Calculations on CGe2Si3 (space group P3m1) with DFT (LDA) (remark: doubtful: it includes the strain energy of another functional's geometry) yield a ΔEf of 0.3 eV/atom.